Computed values

Within HSE06-D3(BJ)//r²SCAN+rVV10 with a ωB97M-V cluster correction, the etch step (*Si)(*SiH)2Si• + SF4(g) → (*Si)(*SiH)2SiF + SF3(g) (the dangling bond taking F from SF4) on H-terminated Si(110) (one H per surface Si atom) (1.25 nm² cell) (remark: r2SCAN+rVV10 missed its lab check on barriers; its electronic state is in doubt; semilocal DFT tends to lower or remove radicals' barriers) is found to have a reverse barrier from the adsorbed products of 2.14 eV. Within HSE06-D3(BJ)//r²SCAN+rVV10 with a ωB97M-V cluster correction, the reaction O-In(NMe2)2* + NH3 → O-In(NH2)(NMe2)* + HNMe2 (co-reactant's ligand exchange; following O-H* + In(NMe2)3 → O-In(NMe2)2* + HNMe2; the grafted In is bonded to one O and one OH of the surface) on α-cristobalite SiO2(101) with 4.9 single silanols per nm² (1.63 nm² cell) (remark: r2SCAN+rVV10 missed its lab check on barriers; a barrierless path may exist; a higher saddle may lie on the way; a lower path may exist; the saddle covers only a later part of the step; the saddle covers only part of the step; the starting surface has a lower form) is found to have a reverse barrier from the adsorbed products of 0.15 eV.